formula; symmetry; system; theory; remark; atomic volume [Å³ per atom]
SnTiO3; Amm2; at p = 2.5 GPa; GGA-PBE; -; 12.7
ZnGeSi2N4; I-4; at p = 3 GPa; GGA-PBEsol; -; 11.0
SrCr2As2; I4/mmm; +1.2% uniaxial strain parallel to [001]; PET-OMat-S (machine-learned potential); doubtful: it relaxed to a cell whose proportions differ from the given one's by over 8%; 20.5
MgHg3Ge2Se8; C2; +0.8% (001) biaxial strain; PET-OMat-S (machine-learned potential); -; 28.3